DFT results

Compound  Space group  Method  C<sub>abs</sub>/V of a small sphere in water (400–700 nm) [μm²/μm³]  C<sub>abs</sub>/V of a small sphere in water (700–1350 nm) [μm²/μm³]
nickel trialuminide (NiAl<sub>3</sub>)  Cmcm  r2SCAN  11  3.4
Ni<sub>2</sub>CuZn  P4/mmm  r2SCAN  18  5.2